First-principles data

compound, system, method, remark, breaking Rh-O bond distance at the TS [angstrom], TS C···O distance (bond formation) [angstrom], "transition-state imaginary-mode wavenumber with immobile slab atoms, sign dropped [cm⁻¹]", q_Bader(ads) at the TS [e], change in forward activation energy on including zero-point energy [eV]
the reaction Rh(hfac)* + O* → Rh* + CF3C(O)2CHC(CF3)O* on Rh(100), hfac: hexafluoroacetylacetonate, rev-vdW-DF2, "the saddle is only one stage's, and another may be higher; the barrier may be too low, as DFT didn't follow the whole path; the barrier may be far too high, as the path may not begin at the reactant's lowest pose; DFT didn't follow the whole path", 3.26, 1.47, 41, -1.50, 0.01